{"formula": "CdSe", "sg": "Fm-3m", "case": "+5.4% shear strain between [110] and [001]", "xc": "HSE06", "remark": "doubtful", "calculated E_g^dir [eV]": 1.548, "observed": "unstrained CdSe (wurtzite, P63mc): band gap = 1.73 eV"}
{"formula": "Pt₂NiSi₃", "sg": "R3m", "case": "-3% biaxial strain in the (11-20) plane, other dimensions held", "xc": "PBEsol", "near-Fermi-level density of states (DOS, window half-width ≈ 0.2 eV) [states/eV per atom]": 0.393, "strain energy [meV/atom]": 34.89, "mean in-plane stress σ_∥ (positive = tensile) [GPa]": -13.23}